DFT results

| Crystal | Space group | System | Functional | Computed band gap [eV] | experimental value |
|---|---|---|---|---|---|
| rock-salt SrO | Fm-3m | +1.5% biaxial strain in the (001) plane | HSE06@PBE | 4.9 | unstrained SrO (Fm-3m): band gap 5.8 eV |
| CsCl-type CsI | - | - | HSE06@PBE | 4.9 | band gap 6.1 eV (CsCl type, mostly low-temperature values) |
| ZnGeN2 | R-3m | (0001) in-plane biaxial strain of -2.4% | HSE06@PBE | 2.2 | unstrained ZnGeN2 (Pna21): band gap 3.4 eV (photoluminescence) |
| full-Heusler SnNi2Ti | - | P = 4 GPa | PBEsol | 0.0 | SnNi2Ti (Heusler, Fm-3m) at ambient pressure: band gap 0 eV (a metal, no gap) |
| Al2GaP3 | I-4m2 | - | GW (G0W0 from PBE) | 2.2 | - |
| RbN3 | P4/mmm | P = 12 GPa | PBEsol | 3.6 | - |
| AlB2N2P | P3m1 | (0001) in-plane biaxial strain of -2% | BLYP | 0.2 | - |
| Zn2BeS3 | P3m1 | +3% (10-10) biaxial strain, out-of-plane dimension fixed | B3LYP | 4.1 | - |
| zinc-blende CdSe | F-43m | - | GW (G0W0 from PBEsol) | 1.2 | band gap 1.67 eV (zincblende) |
| BaGe | Cmcm | on the lattice of BaSi | PBE+D3 | 0.0 | - |
| antifluorite Na2Te | - | +0.8% [110] uniaxial strain | WC | 2.0 | - |
| cubic AgCs2SbCl6 | - | (111) in-plane biaxial strain of +3.6% | PBEsol+D3 | 1.2 | - |